[r²SCAN] Mo12CrSi23 (space group P1), (011) surface: surface energy σ = 2.1 J m-2
[r2SCAN+rVV10] InCuTeS (space group I2_12_12_1): density = 5.58 g/cc, energy above the convex hull of competing phases = 47 meV per atom, cohesive energy of the solid = 3.53 eV/atom
[HSE06 (on a learned potential's structures, which DFT didn't relax again where its forces were small, with any size correction from that potential's own relaxations, and in HSE06's lattice)] kagome-staircase nickel orthovanadate: copper interstitial migration energy along the most favorable pathway (HSE06) = 0.739 eV
[r²SCAN] AgCoZr4 (space group P4/mcc), (110) slab, nonmagnetic calculation: surface energy σ = 1.4 J m-2
[r²SCAN] ordered AgIn0.125Ga0.875SeS (space group P1), (010) slab: surface energy σ = 0.4 J m-2
[r2SCAN+rVV10] Rh3La4 (space group I-43d), (211) slab: surface energy σ = 1.1 J m-2
[r²SCAN] NbZr (space group P4/nmm), neutral Nb vacancy: change in total cell magnetization due to one vacancy = 0.00 Bohr magnetons
[r²SCAN] dihafnium nitride (space group P4_2/mnm), dilute Cr solute: dilute heat of solution of Cr = 1.90 eV, Cr dissolution enthalpy under solute-saturated conditions = 1.90 eV, Cr-induced volume change per dopant atom = -5.4 Å³
[r²SCAN] ordered BeSn0.875Ge0.125As1.5P0.5 (space group P1), (1-10) slab (remark: may be polar): surface energy σ = 0.9 J m-2
[B3LYP] CdZn15O16 (space group Cm): theoretical Eg = 2.6 eV
[r²SCAN] La3Zn2 (space group I4/mmm): average volume per atom = 29 Å3/atom
[r²SCAN] Sn2Pt3 (space group Pnma): magnetization M = 0.0 μ_B/atom
[r²SCAN] Sn3NaK3Se8 (space group P4/nbm): density = 4.00 g/cc, energy above the convex hull of competing phases = -6 meV per atom, cohesive energy of the solid = 3.17 eV/atom; vs experiment: Sn3NaK3Se8 (tetragonal): density 4.155 g/cm³ (calculated from X-ray cell)
[HSE06] hexagonal antiperovskite Ba3SbN (space group P63/mmc): theoretical minimum direct energy gap = 1.48 eV
[DD-r2SCANH] TiSi2O6 (space group C2/c): theoretical Eg = 6.8 eV
[HSE06] ScAlO3 perovskite (space group Pnma): theoretical Eg = 6.6 eV
[RPBE] Cu5Ba2Si4 (space group C2/m), (001) slab: RPBE ΔE_ads(*N) = -0.17 eV
[r²SCAN] TaZr2C3 (space group I4/mmm), dilute Ge solute: enthalpy of solution of Ge substituting for C = 1.89 eV, enthalpy of solution of Ge substituting for C at the solubility limit = 2.60 eV, relaxation volume of Ge on the C site = 12.8 Å³
[r²SCAN] ZnNi8 (space group I4/mmm): shear modulus = 96 GPa, E-modulus = 249 GPa
[r²SCAN] ordered Nb3In0.5Al0.5 (space group Pm-3), (100) slab: surface energy σ = 2.1 J m-2
[r²SCAN] Al16MnSr7Si16O64 (space group P-3) (remark: the magnetic order is undecided): magnetization M = 0.0 μ_B/atom
[r2SCAN+rVV10] Ga4Se3S (space group P63mc): shear modulus = 20 GPa, E-modulus = 51 GPa
[r2SCAN+U] LiV4O10 (space group P-1): average volume per atom = 12 Å3/atom
[r²SCAN] Zr2ScSb (space group P4_2/mmc), (221) slab: work function Φ = 3.4 eV